Calculated properties

| Crystal | System | Functional | Remark | Upper bound on log10(k∞/s⁻¹) at 200 °C | Upper bound on log10(k∞/s⁻¹) at 300 °C | Upper bound on log10(k∞/s⁻¹) at 400 °C |
|---|---|---|---|---|---|---|
| gas-phase reaction InH2(NEtMe) → InH(NEtMe) + H | - | a collision-limit estimate on r2SCAN-D4//PBE0-D3(BJ) | not checked against measurements | -14.9 | -9.4 | -5.5 |
| gas-phase reaction GeHF3 → GeF3 + H | - | a collision-limit estimate on CCSD(T)//PBE0-D3(BJ) | not checked against measurements | -23.9 | -16.8 | -11.8 |
| gas-phase reaction Ga(nacnac)3 → Ga(nacnac)2 + nacnac | nacnac: N,N'-dimethyl-2,4-pentanediiminato | a collision-limit estimate on ωB97M-V//PBE0-D3(BJ) | not checked against measurements; the program warned about an electronic state | -12.5 | -6.3 | -2.0 |
| gas-phase reaction BH2(OiPr) → BH2 + OiPr | - | a collision-limit estimate on PBE0-D3(BJ) | not checked against measurements | -44.5 | -33.4 | -25.6 |